Computed values

Calculations on CsPbI$_2$Br perovskite (P4/mmm) with DFT (LDA) (remark: doubtful: it includes the strain energy of another functional's geometry) yield an E$_{mix}$ (ref. CsPbBr$_3$ and CsPbI$_3$, both Pm-3m) of 1.994 meV per atom.